Relaxed structures from a DFT study of these cases:
- C on O's site with added H near the interface of amorphous SiO2 on amorphous InGaZnO4
- C on O's site near the interface of amorphous SiO2 on amorphous InGaZnO4

They can include metastable forms and reference structures, such as a clean host or a free molecule. Learned potentials proposed many of the starting structures, and made any amorphous part.

A periodic cell (CGa20HIn20O149Si35Zn20, charge +5), relaxed in r2SCAN:
246
Lattice="11 0 0 0 11 0 0 0 26.3236" pbc="T T T"
Si 9.392 10.035 0.131
O 7.731 10.014 0.255
O 4.717 10.195 0.306
O 6.749 1.821 0.365
Zn 0.615 5.657 0.428
O 9.955 0.519 0.537
Zn 8.779 2.089 0.482
O 1.779 7.301 0.508
O 4.662 3.657 0.617
O 2.021 2.306 0.672
Ga 6.301 0.107 0.771
O 1.968 10.208 0.763
O 9.706 5.912 0.904
In 5.546 5.726 0.984
O 6.761 7.453 1.205
O 10.131 9.021 1.17
In 0.822 0.775 1.554
In 8.798 7.484 1.742
Ga 1.219 8.591 1.774
Zn 3 3.572 1.897
O 9.191 3.17 2.02
O 1.212 4.681 2.105
O 6.248 10.765 2.564
Ga 10.796 3.629 2.723
O 4.405 5.564 2.699
Zn 4.703 9.49 2.651
O 2.891 8.595 2.812
O 0.234 7.45 2.953
O 6.125 2.819 3.135
O 0.6 2.027 3.194
O 0.662 10.225 3.219
Zn 7.971 2.526 3.317
O 3.713 0.1 3.376
O 8.397 8.492 3.572
O 3.554 3.145 3.719
O 7.078 5.408 3.703
Zn 3.746 7.079 3.729
Ga 5.385 4.397 3.774
Zn 0.964 5.849 3.777
Zn 7.713 10.308 3.786
In 5.283 1.202 4.048
Ga 2.36 10.117 4.021
O 8.742 0.933 4.128
Zn 6.958 7.261 4.286
O 5.291 8.255 4.313
O 10.491 4.5 4.38
In 10.34 8.607 4.409
In 10.8 0.833 4.739
O 2.475 6.21 5.016
Ga 2.787 2.377 5.17
In 8.516 4.836 5.193
O 6.524 10.931 5.348
O 1.873 0.794 5.437
O 7.405 3.08 5.569
O 5.036 4.829 5.608
O 2.378 9.183 5.561
O 0.037 7.17 5.824
O 10.096 10.11 5.762
Zn 5.439 9.363 5.905
O 4.516 2.009 5.967
O 8.14 6.776 5.95
In 8.093 1.168 6.303
Zn 0.023 3.749 6.277
Ga 1.79 7.613 6.261
O 10.143 1.975 6.403
O 2.009 3.661 6.366
Ga 3.344 5.097 6.368
Ga 5.869 3.457 6.667
O 9.631 4.821 7.105
Zn 6.698 6.462 7.201
Ga 9.94 6.641 7.24
H 3.997 7.315 7.294
O 4.296 10.177 7.288
In 2.186 10.618 7.264
O 3.184 6.795 7.38
O 6.186 8.286 7.504
Ga 4.783 0.946 7.599
Zn 10.455 9.68 7.609
O 6.334 1.923 7.75
O 1.321 8.698 7.83
O 6.694 4.708 7.85
O 3.962 4.205 7.993
O 9.348 8.169 8.112
O 8.022 10.796 8.075
O 3.057 1.435 8.279
Ga 7.731 8.993 8.279
O 0.465 0.137 8.388
Zn 10.47 1.776 8.416
Ga 2.47 3.202 8.476
O 0.388 6.254 8.589
O 8.672 2.334 8.838
O 0.655 3.353 8.947
Ga 7.895 3.98 9.058
Ga 7.254 1.078 9.313
In 4.839 9.234 9.361
O 5.385 0.289 9.481
In 1.695 7.566 9.489
Ga 10.777 4.88 9.63
Zn 4.963 4.25 9.759
O 8.898 5.382 9.805
O 5.52 6.274 9.914
C 4.524 7.048 9.882
O 2.861 10.118 9.89
O 7.358 8.581 10.074
O 3.385 6.57 10.208
Zn 0.957 10.316 10.217
O 3.303 3.154 10.345
O 6.63 3.407 10.329
In 3.555 1.036 10.448
Ga 8.091 6.881 10.689
O 10.3 10.938 10.805
O 7.561 0.642 11.102
O 0.551 5.137 11.315
O 1.336 8.506 11.335
O 9.458 7.797 11.536
In 8.612 9.843 11.46
O 9.539 2.826 11.655
Zn 1.994 3.689 11.652
Ga 10.507 1.285 12.065
O 1.316 1.81 12.098
In 7.508 2.526 12.06
O 7.226 6.386 12.231
O 4.783 8.407 12.321
O 3.857 0.303 12.369
In 0.257 7.065 12.484
Zn 10.537 4.064 12.753
Ga 5.531 6.724 12.758
O 5.563 2.506 12.856
In 2.771 9.117 12.895
O 4.323 5.379 13.115
O 7.576 9.335 13.32
Si 4.8 1.145 13.391
O 9.778 10.997 13.362
O 2.067 4.228 13.547
O 2.16 6.986 13.499
Zn 8.55 7.641 13.506
O 10.06 5.692 13.657
Ga 5.702 9.251 13.781
O 1.307 10.431 13.842
Si 2.864 5.596 13.904
O 10.463 8.437 13.902
O 5.901 0.119 13.959
O 10.695 2.601 14.124
In 1.7 1.747 14.233
O 8.079 2.079 14.164
Si 10.782 9.976 14.23
Zn 7.862 0.12 14.284
O 3.855 1.901 14.502
O 6.021 7.442 14.49
In 4.949 3.722 14.607
O 3.946 9.342 14.659
Si 9.352 2.59 15.065
O 6.44 4.921 15.118
Si 9.632 5.56 15.229
O 8.388 6.655 15.328
O 9.06 4.101 15.541
O 3.391 5.499 15.47
Si 6.749 6.416 15.556
O 10.363 10.227 15.777
O 1.663 1.847 16.226
O 10.881 5.859 16.172
Si 3.935 9.597 16.278
O 9.582 1.664 16.359
O 5.356 10.338 16.494
O 7.852 10.796 16.451
Si 9.46 0.107 16.777
O 4.35 3.651 16.848
O 2.674 10.45 16.757
Si 3.404 5.013 17.049
O 6.397 6.885 17.037
O 4.069 8.213 17.074
Si 6.47 0.109 17.333
O 6.142 1.706 17.288
Si 2.275 0.919 17.369
O 1.897 4.751 17.514
Si 0.447 5.497 17.649
Si 4.864 2.487 17.939
Si 5.098 7.301 17.928
O 3.633 1.484 18.084
O 4.212 5.937 18.087
O 0.647 6.935 18.335
O 9.797 10.778 18.294
O 10.424 4.547 18.45
O 1.209 0.769 18.555
O 6.564 10.546 18.834
O 5.736 8.034 19.225
Si 10.771 0.678 19.256
O 5.326 3.202 19.293
O 9.958 2.071 19.35
O 2.665 8.033 19.654
Si 10.263 3.595 19.758
Si 1.203 7.345 19.785
Si 5.902 9.523 19.92
O 4.379 9.922 20.295
O 3.128 4.011 20.401
O 0.21 8.401 20.489
O 0.645 3.519 20.573
Si 4.712 3.875 20.635
O 0.013 0.012 20.69
O 9.079 4.174 20.717
O 1.353 6.019 20.683
O 5.283 5.382 20.84
Si 3.364 8.817 20.897
Si 1.769 4.522 21.092
O 6.721 9.595 21.3
Si 0.61 9.692 21.396
O 2.209 9.639 21.67
O 4.107 7.675 21.81
O 5.011 2.958 21.929
Si 5.029 6.371 22.101
Si 8.832 3.915 22.29
O 6.49 6.87 22.549
O 7.551 2.991 22.551
O 1.92 4.515 22.698
O 6.115 0.768 22.794
O 10.937 9.631 22.843
Si 6.805 10.303 22.781
O 10.196 3.318 22.919
O 8.921 7.963 22.89
Si 6.114 2.365 22.95
O 8.402 10.54 23.034
O 8.586 5.32 23.139
O 4.371 5.431 23.277
Si 7.894 6.805 23.293
Si 9.474 9.403 23.416
Si 2.949 4.894 23.866
O 6.164 9.403 23.952
O 5.736 2.789 24.488
Si 10.629 3.269 24.476
O 0.771 2.139 24.709
O 2.426 6.189 24.711
O 3.003 3.539 24.791
O 7.681 6.862 24.916
O 9.705 9.431 25.015
O 10.992 4.726 25.125
O 2.982 8.944 25.091
O 3.026 0.754 25.179
O 9.181 3.003 25.217
Si 2.258 2.209 25.37
In 8.785 5.108 25.578
Si 2.931 7.404 25.651
In 6.292 8.352 25.652
Si 3.18 10.321 25.948
Si 5.93 3.137 26.054
O 4.491 7.117 26.087
O 6.91 4.448 26.273

A periodic cell (CGa20HIn20O149Si35Zn20, charge +5), relaxed in r2SCAN:
246
Lattice="11 0 0 0 11 0 0 0 26.3236" pbc="T T T"
Si 9.38 10.049 0.119
O 7.721 10.032 0.272
O 6.736 1.839 0.392
Zn 8.763 2.099 0.442
Zn 0.632 5.687 0.407
O 4.686 10.241 0.38
O 9.937 0.538 0.51
O 1.783 7.336 0.531
O 4.66 3.692 0.624
O 2.029 2.352 0.674
Ga 6.293 0.122 0.811
O 1.939 10.255 0.767
O 9.73 5.921 0.922
In 5.585 5.745 1.048
O 10.145 9.039 1.146
O 6.846 7.44 1.21
In 0.793 0.838 1.535
In 8.875 7.49 1.828
Ga 1.15 8.639 1.761
Zn 2.978 3.649 1.892
O 9.128 3.213 1.976
O 1.168 4.723 2.11
Zn 4.649 9.531 2.649
O 6.231 10.781 2.606
Ga 10.715 3.702 2.709
O 4.343 5.594 2.69
O 2.816 8.643 2.832
O 0.156 7.496 2.972
O 0.509 2.091 3.163
Zn 7.88 2.553 3.222
O 6.033 2.843 3.169
O 0.59 10.298 3.187
O 3.702 0.088 3.496
O 8.401 8.501 3.64
O 3.484 3.244 3.738
O 6.981 5.418 3.706
Zn 3.674 7.102 3.725
Ga 5.261 4.416 3.826
Zn 0.926 5.886 3.764
Zn 7.689 10.306 3.844
Ga 2.275 10.137 4.009
O 8.629 0.999 4.125
In 5.285 1.203 4.119
Zn 6.918 7.279 4.285
O 5.235 8.269 4.293
O 10.388 4.564 4.373
In 10.371 8.651 4.498
In 10.688 0.883 4.687
O 2.402 6.28 5.003
Ga 2.716 2.443 5.161
In 8.376 4.813 5.216
O 1.77 0.873 5.369
O 6.479 10.919 5.418
O 1.902 9.206 5.529
O 7.231 3.096 5.641
O 4.941 4.916 5.659
O 9.97 10.178 5.79
Zn 5.365 9.349 5.889
O 4.409 2.004 5.98
O 7.979 6.753 6.024
O 10.915 7.206 5.956
Zn 10.949 3.809 6.25
In 8.022 1.232 6.349
O 10.079 2.03 6.358
O 1.939 3.693 6.397
Ga 3.232 5.197 6.444
Ga 1.701 7.585 6.37
Ga 5.68 3.475 6.747
O 9.476 4.774 7.115
In 1.974 10.686 7.129
Zn 6.447 6.445 7.182
O 4.074 10.165 7.179
Ga 9.754 6.609 7.283
O 2.839 6.675 7.519
O 6.044 8.319 7.546
Ga 4.675 0.904 7.597
Zn 10.319 9.651 7.633
O 6.21 1.902 7.784
O 6.587 4.71 7.912
O 3.987 4.106 7.96
O 1.292 8.786 8.052
O 7.953 10.769 8.103
O 9.189 8.154 8.193
Ga 7.588 9.002 8.25
O 0.348 0.143 8.34
O 2.954 1.359 8.316
Zn 10.425 1.795 8.364
Ga 2.453 3.159 8.457
O 0.133 6.202 8.644
O 8.6 2.265 8.739
O 0.644 3.302 8.958
Ga 7.863 3.921 8.974
In 4.458 9.169 9.11
Ga 7.14 1.043 9.317
O 5.295 0.167 9.409
In 1.728 7.227 9.37
Zn 5.011 4.236 9.729
Ga 10.736 4.766 9.684
O 8.872 5.221 9.888
O 5.569 6.32 9.859
C 4.5 6.988 9.869
Zn 0.953 10.047 10.013
O 7.375 8.501 10.181
O 3.341 3.161 10.318
O 6.645 3.288 10.298
O 3.443 6.409 10.289
O 2.891 10.103 10.295
In 3.547 1.061 10.506
H 6.527 8.555 10.665
Ga 8.233 6.721 10.782
O 10.431 10.87 10.788
O 7.578 0.574 11.077
O 1.383 8.318 11.185
O 0.606 5.097 11.306
O 9.515 7.773 11.542
In 8.775 9.871 11.535
O 9.657 2.773 11.604
Zn 2.091 3.727 11.655
Ga 10.673 1.249 11.995
In 7.613 2.478 12.024
O 1.454 1.82 12.082
O 4.967 8.405 12.239
O 7.286 6.319 12.273
O 3.982 0.359 12.409
In 0.37 7.041 12.483
In 2.89 9.223 12.61
Zn 10.619 4.03 12.755
Ga 5.6 6.71 12.79
O 5.696 2.534 12.904
O 4.411 5.364 13.145
O 7.669 9.326 13.318
O 9.873 10.992 13.318
Si 4.927 1.178 13.431
O 2.142 4.237 13.546
O 2.272 6.997 13.461
Zn 8.655 7.651 13.543
O 10.127 5.682 13.637
Ga 5.778 9.263 13.763
O 1.404 10.428 13.753
Si 2.938 5.608 13.908
O 10.553 8.441 13.868
O 6.018 0.127 13.969
O 8.195 2.063 14.128
O 10.801 2.595 14.117
In 1.816 1.752 14.219
Si 10.894 9.977 14.19
Zn 7.959 0.117 14.299
O 3.97 1.923 14.539
O 6.106 7.457 14.495
O 4.009 9.346 14.549
In 5.045 3.747 14.638
Si 9.452 2.578 15.045
O 6.519 4.944 15.181
Si 9.709 5.546 15.214
O 8.478 6.658 15.335
O 9.135 4.087 15.516
O 3.447 5.5 15.479
Si 6.834 6.445 15.578
O 10.446 10.24 15.731
O 1.724 1.841 16.21
O 10.963 5.837 16.151
Si 3.997 9.584 16.176
O 9.656 1.655 16.345
O 5.424 10.316 16.442
O 7.923 10.789 16.44
O 2.744 10.444 16.667
Si 9.537 0.096 16.753
O 4.403 3.656 16.866
O 6.484 6.944 17.048
O 4.125 8.204 16.991
Si 3.465 5.023 17.058
Si 6.519 0.1 17.301
Si 2.345 0.89 17.331
O 6.193 1.7 17.261
O 1.962 4.771 17.539
Si 0.502 5.5 17.646
Si 4.917 2.473 17.934
Si 5.147 7.333 17.899
O 3.699 1.451 18.055
O 4.285 5.958 18.075
O 0.659 6.949 18.32
O 9.872 10.753 18.267
O 10.477 4.545 18.44
O 1.289 0.708 18.522
O 6.588 10.557 18.811
Si 10.849 0.656 19.227
O 5.742 8.069 19.212
O 10.054 2.058 19.3
O 5.359 3.17 19.305
O 2.677 8.07 19.619
Si 10.312 3.581 19.741
Si 1.226 7.361 19.767
Si 5.912 9.554 19.909
O 4.388 9.952 20.281
O 3.16 4.003 20.41
O 0.23 8.397 20.497
O 0.676 3.535 20.587
Si 4.744 3.863 20.639
O 1.408 6.03 20.649
O 0.069 0.011 20.672
O 9.098 4.12 20.682
O 5.317 5.37 20.835
Si 3.384 8.83 20.873
Si 1.806 4.539 21.092
O 6.717 9.624 21.299
Si 0.636 9.689 21.4
O 2.233 9.625 21.679
O 4.131 7.676 21.765
O 5.033 2.96 21.944
Si 5.055 6.38 22.078
Si 8.851 3.906 22.264
O 6.512 6.895 22.518
O 7.575 2.979 22.55
O 1.945 4.571 22.7
O 6.118 0.772 22.835
O 10.948 9.651 22.841
Si 6.812 10.31 22.791
O 10.218 3.328 22.906
O 8.941 7.972 22.867
Si 6.136 2.372 22.969
O 8.412 10.552 23.014
O 8.603 5.327 23.074
O 4.398 5.463 23.273
Si 7.919 6.803 23.256
Si 9.48 9.412 23.401
Si 2.98 4.927 23.872
O 6.195 9.398 23.968
O 5.764 2.818 24.502
Si 10.64 3.305 24.465
O 0.781 2.177 24.717
O 3.026 3.559 24.78
O 2.475 6.206 24.756
O 7.705 6.846 24.881
O 9.677 9.435 25.004
O 10.995 4.767 25.107
O 3.001 8.97 25.127
O 3.031 0.782 25.191
O 9.189 3.041 25.204
Si 2.271 2.242 25.373
In 8.789 5.132 25.602
Si 2.964 7.432 25.696
In 6.356 8.338 25.664
Si 3.172 10.355 25.975
Si 5.929 3.164 26.072
O 4.523 7.157 26.15
O 6.921 4.463 26.304

A periodic cell (CGa20HIn20O149Si35Zn20, charge +5), relaxed in r2SCAN:
246
Lattice="11 0 0 0 11 0 0 0 26.3236" pbc="T T T"
Si 9.396 10.04 0.122
O 7.738 10.019 0.269
O 4.704 10.213 0.339
O 6.749 1.826 0.367
Zn 8.779 2.086 0.446
Zn 0.638 5.674 0.396
O 9.957 0.528 0.512
O 1.79 7.322 0.524
O 4.664 3.671 0.61
O 2.031 2.323 0.659
Ga 6.302 0.112 0.779
O 1.96 10.228 0.756
O 9.734 5.919 0.9
In 5.576 5.728 1.018
O 6.809 7.44 1.212
O 10.153 9.032 1.155
In 0.818 0.805 1.534
In 8.848 7.486 1.772
Ga 1.185 8.62 1.763
Zn 2.997 3.609 1.883
O 9.163 3.209 1.965
O 1.202 4.701 2.083
Zn 4.675 9.519 2.645
O 6.235 10.783 2.573
Ga 10.757 3.677 2.691
O 4.368 5.571 2.681
O 2.848 8.624 2.831
O 0.196 7.469 2.951
O 6.071 2.843 3.129
O 0.557 2.071 3.155
Zn 7.917 2.563 3.229
O 0.631 10.266 3.194
O 3.708 0.091 3.446
O 8.4 8.507 3.581
O 3.524 3.184 3.72
O 7.02 5.411 3.694
Zn 0.972 5.868 3.739
Zn 3.727 7.09 3.71
Ga 5.312 4.409 3.805
Zn 7.708 10.323 3.79
Ga 2.314 10.127 4.019
O 8.682 0.994 4.085
In 5.28 1.218 4.069
O 10.445 4.549 4.349
Zn 6.945 7.273 4.26
O 5.27 8.269 4.28
In 10.349 8.622 4.435
In 10.744 0.878 4.686
O 2.459 6.243 4.976
Ga 2.756 2.424 5.169
In 8.445 4.824 5.197
O 1.82 0.849 5.401
O 6.502 10.942 5.358
O 7.295 3.102 5.588
O 4.967 4.878 5.633
O 2.102 9.211 5.575
O 9.996 10.169 5.709
O 0.004 7.22 5.892
Zn 5.414 9.361 5.871
O 4.46 2.007 5.976
O 8.077 6.774 5.952
Zn 0.005 3.805 6.222
In 8.05 1.219 6.279
O 10.093 2.041 6.335
Ga 1.783 7.568 6.285
O 1.984 3.68 6.401
Ga 3.287 5.182 6.449
Ga 5.759 3.486 6.712
O 9.577 4.811 7.083
Zn 6.591 6.483 7.162
O 4.219 10.169 7.232
In 2.115 10.659 7.186
Ga 9.876 6.63 7.252
O 2.897 6.702 7.479
O 6.201 8.35 7.48
Zn 10.41 9.706 7.519
Ga 4.754 0.924 7.585
O 6.28 1.934 7.763
O 6.654 4.736 7.848
O 4.002 4.131 7.989
O 8.021 10.831 8.049
O 9.337 8.198 8.084
O 1.276 8.82 8.078
O 0.403 0.21 8.283
O 3.034 1.379 8.337
Zn 10.439 1.846 8.334
Ga 7.752 9.032 8.254
Ga 2.464 3.171 8.467
O 0.22 6.233 8.651
O 8.647 2.351 8.806
O 0.655 3.34 8.971
Ga 7.848 3.981 9.026
In 4.922 9.151 9.175
Ga 7.231 1.09 9.291
In 1.848 7.252 9.316
O 5.38 0.228 9.432
Ga 10.706 4.819 9.664
Zn 4.971 4.249 9.766
O 8.839 5.334 9.852
O 5.685 6.281 9.89
C 4.651 7.008 9.878
Zn 0.787 10.004 9.878
O 7.34 8.595 10.044
O 2.933 10.098 9.954
O 3.558 6.455 10.246
O 3.313 3.161 10.345
O 6.62 3.353 10.321
In 3.633 1.066 10.477
Ga 8.026 6.868 10.67
H 2.76 9.47 10.682
O 10.335 10.801 10.767
O 7.569 0.636 11.073
O 1.508 8.388 11.213
O 0.566 5.102 11.308
In 8.591 9.822 11.431
O 9.437 7.768 11.487
O 9.616 2.76 11.624
Zn 1.995 3.659 11.647
Ga 10.59 1.194 11.956
In 7.573 2.509 12.042
O 1.362 1.779 12.1
O 7.218 6.411 12.261
O 3.941 0.336 12.362
In 0.256 7.045 12.362
O 4.743 8.376 12.41
Zn 10.558 4.021 12.762
Ga 5.533 6.715 12.836
O 5.649 2.515 12.898
In 2.733 8.95 13.102
O 4.333 5.358 13.165
O 9.832 0.005 13.321
O 7.598 9.334 13.313
Si 4.859 1.159 13.407
O 2.112 6.906 13.53
Zn 8.574 7.622 13.48
O 2.093 4.165 13.56
O 10.081 5.679 13.629
O 10.505 8.423 13.814
Ga 5.719 9.259 13.808
Si 2.863 5.537 13.94
O 1.343 10.383 13.858
O 5.934 0.117 14.004
In 1.74 1.783 14.234
O 8.14 2.071 14.154
O 10.753 2.635 14.164
Si 10.797 9.958 14.19
Zn 7.906 0.12 14.269
O 3.901 1.913 14.509
O 6.06 7.462 14.543
In 5.016 3.715 14.639
O 3.98 9.339 14.739
Si 9.399 2.59 15.071
O 6.477 4.946 15.141
Si 9.674 5.55 15.209
O 8.444 6.663 15.331
O 9.078 4.1 15.542
O 3.386 5.489 15.503
Si 6.809 6.432 15.591
O 10.332 10.182 15.729
O 10.938 5.824 16.146
O 1.703 1.807 16.23
O 9.626 1.645 16.353
Si 3.973 9.596 16.357
O 7.875 10.797 16.471
O 5.372 10.368 16.552
Si 9.489 0.088 16.762
O 2.691 10.416 16.837
O 4.386 3.646 16.864
Si 3.436 5.004 17.079
O 6.468 6.882 17.081
O 4.134 8.204 17.128
O 6.195 1.717 17.332
Si 6.512 0.118 17.372
Si 2.31 0.91 17.398
O 1.932 4.748 17.557
Si 0.473 5.487 17.643
Si 4.901 2.488 17.962
Si 5.162 7.282 17.969
O 3.676 1.478 18.094
O 4.267 5.921 18.105
O 0.648 6.935 18.319
O 9.866 10.761 18.269
O 10.441 4.539 18.435
O 1.25 0.807 18.593
O 6.612 10.536 18.866
Si 10.796 0.684 19.254
O 9.965 2.067 19.337
O 5.341 3.212 19.317
O 5.788 8.015 19.27
O 2.667 8.026 19.646
Si 10.274 3.59 19.746
Si 1.2 7.347 19.772
Si 5.927 9.517 19.943
O 4.392 9.912 20.272
O 3.136 4.029 20.415
O 0.212 8.409 20.476
O 0.654 3.518 20.569
O 0.011 0.016 20.691
Si 4.719 3.887 20.653
O 9.085 4.171 20.696
O 1.339 6.021 20.671
O 5.298 5.39 20.853
Si 3.367 8.819 20.882
Si 1.768 4.532 21.094
O 6.715 9.597 21.338
Si 0.613 9.694 21.389
O 2.215 9.647 21.651
O 4.106 7.683 21.806
O 5.008 2.966 21.945
Si 5.033 6.385 22.107
Si 8.837 3.919 22.271
O 7.556 2.994 22.534
O 6.487 6.893 22.565
O 1.916 4.547 22.701
O 6.119 0.778 22.813
O 10.945 9.629 22.839
Si 6.811 10.316 22.81
O 10.204 3.325 22.899
O 8.922 7.972 22.876
Si 6.123 2.376 22.956
O 8.411 10.552 23.041
O 8.589 5.327 23.109
O 4.371 5.449 23.281
Si 7.904 6.807 23.284
Si 9.479 9.406 23.41
Si 2.954 4.906 23.87
O 6.177 9.427 23.993
O 5.755 2.811 24.491
Si 10.635 3.28 24.456
O 0.776 2.15 24.698
O 2.443 6.187 24.747
O 3.014 3.539 24.774
O 7.705 6.857 24.909
O 9.701 9.423 25.01
O 10.995 4.738 25.106
O 2.999 8.949 25.102
O 3.03 0.759 25.17
O 9.183 3.015 25.192
Si 2.265 2.216 25.358
In 8.794 5.112 25.589
Si 2.954 7.413 25.675
In 6.327 8.339 25.668
Si 3.181 10.332 25.951
Si 5.935 3.149 26.06
O 4.513 7.129 26.117
O 6.923 4.451 26.288

A periodic cell (CGa20HIn20O149Si35Zn20, charge +6, net moment 1 μB), relaxed in r2SCAN:
246
Lattice="11 0 0 0 11 0 0 0 26.3236" pbc="T T T"
Si 9.383 10.061 0.088
Zn 8.769 2.084 0.347
Zn 0.678 5.75 0.308
O 7.726 10.064 0.265
O 9.951 0.555 0.436
O 4.655 10.311 0.435
O 6.745 1.872 0.452
O 1.83 7.385 0.535
O 4.672 3.73 0.645
O 2.055 2.379 0.654
O 1.919 10.299 0.736
Ga 6.3 0.138 0.827
O 9.794 5.963 0.922
In 5.635 5.785 1.07
O 10.176 9.079 1.12
O 6.937 7.444 1.164
In 0.783 0.9 1.491
Ga 1.137 8.705 1.724
O 9.118 3.301 1.823
Zn 2.979 3.705 1.846
In 8.939 7.526 1.853
O 1.17 4.776 2.022
Ga 10.672 3.806 2.607
Zn 4.578 9.662 2.609
O 6.225 10.833 2.629
O 4.329 5.698 2.662
O 2.76 8.76 2.853
Zn 7.808 2.708 3.013
O 0.147 7.583 2.978
O 0.471 2.2 3.087
O 5.976 2.939 3.225
O 0.534 10.41 3.167
O 3.653 0.212 3.506
O 6.932 5.515 3.625
Zn 0.944 5.936 3.616
O 8.409 8.579 3.622
O 3.41 3.448 3.737
Zn 3.675 7.213 3.655
Ga 5.205 4.523 3.833
Zn 7.733 10.412 3.866
O 8.528 1.216 4.047
Ga 2.211 10.259 4.013
In 5.303 1.245 4.126
Zn 6.88 7.396 4.222
O 10.333 4.677 4.285
O 5.198 8.378 4.263
In 10.372 8.752 4.516
In 10.585 1.012 4.574
O 2.38 6.329 4.908
Ga 2.656 2.495 5.068
In 8.336 4.974 5.154
O 1.687 0.935 5.285
O 6.513 0.017 5.429
O 1.685 9.257 5.505
O 7.172 3.33 5.73
O 4.925 5.094 5.7
O 9.757 10.339 5.658
O 4.35 2.145 5.921
Zn 5.37 9.451 5.855
O 7.782 6.844 6.01
O 10.854 7.336 6.037
Zn 10.88 3.93 6.157
Ga 1.685 7.558 6.204
In 7.959 1.448 6.3
O 10.06 2.139 6.289
O 1.861 3.73 6.324
Ga 3.144 5.176 6.366
Ga 5.609 3.587 6.779
O 3.997 10.374 6.933
Zn 6.198 6.45 7.034
In 1.819 10.771 7.047
O 9.427 4.903 7.094
Ga 9.707 6.721 7.356
Ga 4.561 1.045 7.525
O 2.639 6.597 7.455
O 5.754 8.342 7.636
Zn 9.711 10.03 7.569
O 6.139 1.965 7.731
O 3.911 4.117 7.917
O 6.43 4.824 8.118
O 9.039 8.251 8.163
O 7.813 10.69 8.177
O 0.166 0.078 8.252
O 2.822 1.38 8.296
Zn 10.425 1.863 8.273
Ga 7.348 8.918 8.346
O 1.979 9.012 8.347
Ga 2.385 3.184 8.439
O 8.547 2.242 8.567
O 0.031 6.365 8.781
O 0.585 3.357 8.915
Ga 7.843 3.91 8.912
In 4.097 9.401 8.874
Ga 7.031 1.085 9.31
O 5.155 0.268 9.355
In 1.825 7.174 9.351
Zn 5.024 4.14 9.672
Ga 10.729 4.811 9.693
O 4.05 7.39 9.791
Zn 0.984 10.001 9.89
O 8.856 5.121 9.952
O 6.661 3.066 10.221
O 7.284 8.28 10.225
O 3.29 3.223 10.302
O 2.851 10.217 10.525
In 3.528 1.154 10.586
C 4.668 6.951 10.819
H 6.478 8.412 10.753
O 10.536 10.761 10.839
O 5.136 5.777 10.873
Ga 8.32 6.652 10.857
O 7.581 0.485 11.047
O 1.563 8.154 11.213
O 0.6 5.044 11.342
O 9.581 7.772 11.544
In 8.803 9.82 11.505
O 9.689 2.662 11.594
Zn 2.059 3.709 11.706
O 4.881 7.722 11.86
Ga 10.759 1.178 11.995
In 7.643 2.389 12.008
O 1.527 1.782 12.108
O 4.104 0.34 12.444
O 7.508 6.229 12.441
In 0.468 6.984 12.526
In 2.837 9.427 12.567
Zn 10.515 3.996 12.737
O 5.76 2.518 12.955
Ga 5.798 6.326 12.986
O 9.911 10.953 13.339
O 4.467 5.167 13.415
O 7.696 9.261 13.395
Si 5.015 1.157 13.482
O 2.297 6.797 13.544
O 2.19 4.068 13.649
Zn 8.76 7.604 13.58
O 10.157 5.652 13.681
O 1.434 10.448 13.817
O 10.631 8.41 13.884
O 6.133 0.149 14.049
O 8.234 2.099 14.143
O 10.824 2.602 14.137
Si 2.953 5.451 14.068
Zn 8.091 0.153 14.248
Si 10.937 9.949 14.226
In 1.867 1.885 14.273
Ga 6.018 9.286 14.269
O 4.105 9.194 14.444
O 4.048 1.838 14.622
O 6.167 7.388 14.563
In 5.151 3.614 14.824
Si 9.491 2.571 15.081
O 6.613 4.917 15.157
Si 9.783 5.51 15.27
O 8.56 6.636 15.445
O 9.185 4.065 15.6
O 3.387 5.416 15.646
Si 6.93 6.385 15.668
O 10.488 10.188 15.767
Si 4.018 9.411 16.104
O 0.074 5.766 16.164
O 9.678 1.601 16.349
O 1.753 1.778 16.263
O 5.584 9.999 16.277
O 7.96 10.726 16.402
O 2.878 10.396 16.574
Si 9.562 0.046 16.77
O 4.415 3.564 16.97
O 4.121 8.07 16.968
O 6.491 6.846 17.118
O 6.094 1.532 17.181
Si 3.451 4.921 17.194
Si 6.539 10.962 17.223
Si 2.37 0.773 17.331
O 1.96 4.666 17.703
Si 0.523 5.452 17.697
Si 5.137 7.24 17.948
Si 4.905 2.333 18
O 3.672 1.337 18.138
O 4.292 5.874 18.178
O 0.67 6.921 18.328
O 9.821 10.696 18.295
O 10.443 4.53 18.449
O 1.294 0.423 18.457
O 6.545 10.453 18.733
Si 10.882 0.551 19.218
O 10.198 2.005 19.227
O 5.718 8.015 19.234
O 5.397 3.015 19.36
O 2.683 8.093 19.586
Si 10.339 3.524 19.725
Si 1.254 7.346 19.765
Si 5.909 9.508 19.91
O 4.4 9.935 20.288
O 3.188 3.923 20.41
O 0.252 8.353 20.525
O 0.689 3.551 20.589
O 9.07 3.968 20.632
O 1.508 6.015 20.624
Si 4.769 3.78 20.667
O 0.094 10.965 20.686
O 5.346 5.29 20.833
Si 3.397 8.804 20.868
Si 1.849 4.519 21.087
O 6.749 9.628 21.267
Si 0.661 9.646 21.428
O 4.149 7.625 21.716
O 2.257 9.582 21.703
O 5.028 2.917 21.998
Si 5.088 6.342 22.049
Si 8.854 3.854 22.228
O 6.54 6.888 22.457
O 7.581 2.943 22.576
O 1.986 4.584 22.695
O 8.959 7.956 22.817
Si 6.842 10.292 22.775
O 6.131 0.74 22.861
O 10.239 3.307 22.864
O 8.631 5.31 22.949
O 10.976 9.625 22.87
Si 6.148 2.338 23.008
O 8.443 10.539 22.982
Si 7.953 6.765 23.186
O 4.438 5.466 23.275
Si 9.489 9.383 23.382
Si 3.015 4.949 23.872
O 6.232 9.358 23.938
Si 10.653 3.338 24.421
O 5.78 2.785 24.541
O 0.796 2.219 24.706
O 3.057 3.586 24.782
O 2.517 6.228 24.768
O 7.739 6.792 24.814
O 9.629 9.382 24.992
O 10.994 4.81 25.052
O 3.042 9.004 25.124
O 3.039 0.808 25.161
O 9.196 3.082 25.153
Si 2.29 2.27 25.353
In 8.811 5.143 25.641
In 6.444 8.309 25.626
Si 3.016 7.468 25.698
Si 3.174 10.395 25.967
Si 5.934 3.186 26.098
O 4.574 7.194 26.151
O 6.931 4.481 26.312
